First-principles data

Fe2O(AsO4) [I41/amd]
functional: DFT (r2SCAN)
spin polarisation of a current along its best direction: 85 %
largest altermagnetic splitting: 0.67 eV
mean altermagnetic splitting: 0.180 eV

V2O(PO4) [I41/amd]
functional: r²SCAN+U
spin polarisation of a current along its best direction: 0.0 %
largest altermagnetic splitting: 0.00 eV
mean altermagnetic splitting: 0.000 eV
lead of the best altermagnetic order over the best other: -21.5 meV per magnetic atom

Mn₂NiCl₆ [Pnnm]
functional: r²SCAN+U
spin polarisation of a current along its best direction: 0.0 %
largest altermagnetic splitting: 0.00 eV
mean altermagnetic splitting: 0.000 eV

double perovskite RuCoY₂O₆
functional: DFT (r2SCAN)
spin polarisation of a current along its best direction: 0.0 %
largest altermagnetic splitting: 0.00 eV
mean altermagnetic splitting: 0.000 eV
lead of the best altermagnetic order over the best other: -44.0 meV per magnetic atom

CrBiO₃ [C2/c]
functional: r²SCAN+U
spin polarisation of a current along its best direction: 0.0 %
largest altermagnetic splitting: 0.00 eV
mean altermagnetic splitting: 0.000 eV
lead of the best altermagnetic order over the best other: -12.7 meV per magnetic atom

ScCo2Sn3 [P-4m2]
functional: DFT (r2SCAN)
spin polarisation of a current along its best direction: 0.0 %
largest altermagnetic splitting: 0.00 eV
mean altermagnetic splitting: 0.000 eV

Co₂F₅ [C2/c]
functional: r²SCAN+U
spin polarisation of a current along its best direction: 0.0 %
largest altermagnetic splitting: 0.00 eV
mean altermagnetic splitting: 0.000 eV
lead of the best altermagnetic order over the best other: -2.1 meV per magnetic atom

Fe₂GeO₅ [C2/c]
functional: r²SCAN+U
spin polarisation of a current along its best direction: 0.0 %
largest altermagnetic splitting: 0.00 eV
mean altermagnetic splitting: 0.000 eV
lead of the best altermagnetic order over the best other: -21.0 meV per magnetic atom

VLiSi₂O₆ clinopyroxene [C2/c]
functional: r²SCAN+U
spin polarisation of a current along its best direction: 0.0 %
largest altermagnetic splitting: 0.00 eV
mean altermagnetic splitting: 0.000 eV

NiLiO₂ [P2₁/c]
functional: r²SCAN+U
spin polarisation of a current along its best direction: 0.0 %
largest altermagnetic splitting: 0.00 eV
mean altermagnetic splitting: 0.000 eV
lead of the best altermagnetic order over the best other: -2.6 meV per magnetic atom

TlCuMnF6 [C2/c]
functional: DFT (r2SCAN)
spin polarisation of a current along its best direction: 0.0 %
largest altermagnetic splitting: 0.00 eV
mean altermagnetic splitting: 0.000 eV

brownmillerite Co₂Sr₂O₅ [Pnma]
functional: r²SCAN+U+rVV10
spin polarisation of a current along its best direction: 0.0 %
largest altermagnetic splitting: 0.00 eV
mean altermagnetic splitting: 0.000 eV
lead of the best altermagnetic order over the best other: -4.5 meV per magnetic atom

CoO [P4₂/mnm]
functional: r²SCAN+U
spin polarisation of a current along its best direction: 0.0 %
largest altermagnetic splitting: 0.00 eV
mean altermagnetic splitting: 0.000 eV
lead of the best altermagnetic order over the best other: -16.1 meV per magnetic atom

Mn₂NaSbO₆ [C2/m]
functional: DFT (r2SCAN)
spin polarisation of a current along its best direction: 0.0 %
largest altermagnetic splitting: 0.00 eV
mean altermagnetic splitting: 0.000 eV

LiMnVO4 [Cmcm]
functional: DFT (r2SCAN)
spin polarisation of a current along its best direction: 0.0 %
largest altermagnetic splitting: 0.00 eV
mean altermagnetic splitting: 0.000 eV
lead of the best altermagnetic order over the best other: -5.6 meV per magnetic atom

VRbBr₃ [P6₃/mmc]
functional: r²SCAN+U+rVV10
spin polarisation of a current along its best direction: 0.0 %
largest altermagnetic splitting: 0.00 eV
mean altermagnetic splitting: 0.000 eV
lead of the best altermagnetic order over the best other: -0.9 meV per magnetic atom

monoclinic wolframite-type WCuO₄
functional: DFT (r2SCAN)
spin polarisation of a current along its best direction: 0.0 %
largest altermagnetic splitting: 0.00 eV
mean altermagnetic splitting: 0.000 eV

MgCu₂O₃ [Pmmn]
functional: DFT (r2SCAN)
spin polarisation of a current along its best direction: 0.0 %
largest altermagnetic splitting: 0.00 eV
mean altermagnetic splitting: 0.000 eV
lead of the best altermagnetic order over the best other: -115.9 meV per magnetic atom

MnP-type FeS [Pnma]
functional: DFT (r2SCAN)
spin polarisation of a current along its best direction: 70 %
largest altermagnetic splitting: 0.58 eV
mean altermagnetic splitting: 0.073 eV
lead of the best altermagnetic order over the best other: 46.6 meV per magnetic atom

V₂GaO₄ [I4₁/amd]
functional: r²SCAN+U
spin polarisation of a current along its best direction: 85 %
largest altermagnetic splitting: 0.88 eV
mean altermagnetic splitting: 0.095 eV

CoK₂O₂ [P2₁/c]
functional: DFT (r2SCAN)
spin polarisation of a current along its best direction: 0.0 %
largest altermagnetic splitting: 0.00 eV
mean altermagnetic splitting: 0.000 eV
lead of the best altermagnetic order over the best other: -129.5 meV per magnetic atom

ReTi₂O₆ [P4₂/mnm]
functional: DFT (r2SCAN)
spin polarisation of a current along its best direction: 0.0 %
largest altermagnetic splitting: 0.00 eV
mean altermagnetic splitting: 0.000 eV
lead of the best altermagnetic order over the best other: -10.0 meV per magnetic atom

FeCo₂Sb₃O₁₂ [P2₁/c]
functional: r²SCAN+U
spin polarisation of a current along its best direction: 0.0 %
largest altermagnetic splitting: 0.00 eV
mean altermagnetic splitting: 0.000 eV
lead of the best altermagnetic order over the best other: -1.3 meV per magnetic atom

TaRb₂Cl₄F₂ [C2/m]
functional: r²SCAN+rVV10
spin polarisation of a current along its best direction: 0.0 %
largest altermagnetic splitting: 0.00 eV
mean altermagnetic splitting: 0.000 eV

alpha-Ni₂SiO₄
functional: r²SCAN+U
spin polarisation of a current along its best direction: 0.0 %
largest altermagnetic splitting: 0.00 eV
mean altermagnetic splitting: 0.000 eV
lead of the best altermagnetic order over the best other: -0.1 meV per magnetic atom

FeNbSi [Pnma]
functional: DFT (r2SCAN)
spin polarisation of a current along its best direction: 2 %
largest altermagnetic splitting: 0.40 eV
mean altermagnetic splitting: 0.082 eV
lead of the best altermagnetic order over the best other: 61.4 meV per magnetic atom

Fe₂LiKCs₄F₁₂ [R3̄m]
functional: r²SCAN+U
spin polarisation of a current along its best direction: 0.0 %
largest altermagnetic splitting: 0.00 eV
mean altermagnetic splitting: 0.000 eV

VKP₂S₇ [C2]
functional: DFT (r2SCAN)
spin polarisation of a current along its best direction: 0.0 %
largest altermagnetic splitting: 0.00 eV
mean altermagnetic splitting: 0.000 eV

ScRe2O6 [P21/c]
functional: DFT (r2SCAN)
spin polarisation of a current along its best direction: 0.0 %
largest altermagnetic splitting: 0.00 eV
mean altermagnetic splitting: 0.000 eV

Mn₂O₄H [P2₁]
functional: r²SCAN+U+rVV10
spin polarisation of a current along its best direction: 0.0 %
largest altermagnetic splitting: 0.00 eV
mean altermagnetic splitting: 0.000 eV
lead of the best altermagnetic order over the best other: -83.5 meV per magnetic atom

AlCrO3 [R32]
functional: r²SCAN+U
spin polarisation of a current along its best direction: 0.0 %
largest altermagnetic splitting: 0.00 eV
mean altermagnetic splitting: 0.000 eV
lead of the best altermagnetic order over the best other: -3.7 meV per magnetic atom

CaCrO₅As [C2/c]
functional: r²SCAN+U
spin polarisation of a current along its best direction: 0.0 %
largest altermagnetic splitting: 0.00 eV
mean altermagnetic splitting: 0.000 eV
lead of the best altermagnetic order over the best other: -2.0 meV per magnetic atom